First-principles data

[r²SCAN+rVV10] ordered ZrSSe0.5Te0.5 (Pm, no. 6): mean first-shell distance ⟨R⟩ for the Zr site = 2.659 angstrom
[r2SCAN] Zr5Se3S (Cm, no. 8): mean first-shell distance ⟨R⟩ for the Zr site = 2.874 angstrom